DFT results

| formula | space group | system | theory | remark | energy of formation [eV] |
|---|---|---|---|---|---|
| BaZrWN<sub>4</sub> (barium zirconium tungsten nitride) | P2<sub>1</sub>/m, No. 11 | neutral antisite W on the Zr sublattice, 28-atom simulation cell, with respect to the elemental phases | DFT (r2SCAN) | - | 5.18 |
| LiF<sub>2</sub>H | R-3m, No. 166 | neutral H-site vacancy, 32-atom simulation cell, with respect to the elemental phases | hybrid DFT (HSE06) | doubtful: it includes the strain energy of another functional's geometry | 4.19 |
| Li<sub>3</sub>H<sub>3</sub>N<sub>2</sub> | Pm, No. 6 | neutral H-site vacancy (site 1 of 2), 32-atom simulation cell, with respect to the elemental phases | DFT (r2SCAN) | - | 2.23 |
| Zr-Fe-Al compound Zr<sub>2</sub>FeAl<sub>3</sub> | R-3m, No. 166 | neutral antisite Al on the Zr sublattice, 24-atom simulation cell, with respect to the elemental phases | MACE-MPA-0 (machine-learned potential) | - | 0.97 |
| Rh-Pd-Cu compound RhPd<sub>2</sub>Cu<sub>5</sub> | I4/mmm, No. 139 | neutral Pd-site vacancy, 32-atom simulation cell, with respect to the elemental phases | hybrid DFT (HSE06) | doubtful: it includes the strain energy of another functional's geometry | 1.32 |
| ZrS2 | C2/m | neutral Zr vacancy (site 1 of 2), 36-atom cell, S-rich | r2SCAN-L | doubtful: it includes the strain energy of another functional's geometry | 3.07 |
| Ga<sub>3</sub>In<sub>3</sub>N<sub>4</sub>As<sub>2</sub> | Cm, No. 8 | neutral antisite In on the Ga sublattice (next to 4 N), 36-atom simulation cell, with respect to the elemental phases | DFT (r2SCAN) | - | -0.29 |
| Ba-Sr-Ca compound Ba<sub>2</sub>Sr<sub>3</sub>Ca<sub>4</sub> | C2/m, No. 12 | neutral Ba self-interstitial, 36-atom simulation cell, with respect to the elemental phases | hybrid DFT (HSE06) | doubtful: it includes the strain energy of another functional's geometry | 1.53 |